First-principles data

crystal	method	interface energy E$_{int}$ [J/m²]
Zr$_6$FeAl$_2$ deposited on Ge(111)	r2SCAN meta-GGA	-0.41
WRh$_3$ deposited on GaN(000$\bar{1}$)	r2SCAN meta-GGA	1.35
LuSi on AlGaN2(10-10)	r2SCAN meta-GGA	1.01
HfPd$_3$ deposited on 4H-SiC(0001)	r2SCAN meta-GGA	1.50
AuAl2 on SiGe(110)	r2SCAN meta-GGA	1.07
In on 3C-SiC(001)	r2SCAN meta-GGA	1.75
PtAl$_2$ deposited on O-terminated diamond(111)	r2SCAN meta-GGA	-6.27
ScIr$_2$ deposited on c-BN(001)	r2SCAN meta-GGA	2.69